Simulation summary

| Compound | Space group | Theory | Remark | Mixing energy relative to MgHg2STe2 and MgHg2SSe2 in the P3m1 structure [meV atom⁻¹] |
|---|---|---|---|---|
| Hg4Mg2S2Te3Se | Cm, #8 | DFT (LDA) | doubtful: it includes the strain energy of another functional's geometry | -3.489 |